When ordered Cd0.8Zn0.2Se0.2Te0.8 [R3m] is calculated with DFT (PBEsol), the lowest optical phonon at the zone centre (negative if imaginary) is 21.62 cm⁻¹, the mean lattice thermal conductivity at 300 K is 4.391 W/(m K), the lattice thermal conductivity across the c axis at 300 K is 4.500 W/(m K) and the mean lattice thermal conductivity at 300 K with a single isotope of each element is 4.463 W/(m K).

When Ra2LaMoO6 [Fm-3m] is calculated with r2SCAN meta-GGA, the lowest optical phonon at the zone centre (negative if imaginary) is 35.32 cm⁻¹.

We ran DFT (PBEsol) on MnSnN2 (manganese tin nitride) [I-42d] (fixed ZnSnN2 cell) and found that its lowest optical phonon at the zone centre (negative if imaginary) is 125.3 cm⁻¹.

When Na2HgGeSe4 [I-42m] is calculated with PET-OMAD-S (machine-learned potential), the lowest optical phonon at the zone centre (negative if imaginary) is 32.29 cm⁻¹.

We ran DFT (PBEsol) on CuAl2-type CuIn2 and found that its lowest optical phonon at the zone centre (negative if imaginary) is 73.55 cm⁻¹.

We ran DFT (PBEsol) on intermetallic Sc3RuAg2 [P4/mmm] and found that its lowest optical phonon at the zone centre (negative if imaginary) is 77.67 cm⁻¹.

We ran DFT (PBEsol) on Ga2InN2Sb [Cm] and found that its lowest optical phonon at the zone centre (negative if imaginary) is 68.63 cm⁻¹.

When Hf3GeSn2 [P3m1] is calculated with optB88-vdW, the lowest optical phonon at the zone centre (negative if imaginary) is 14.41 cm⁻¹.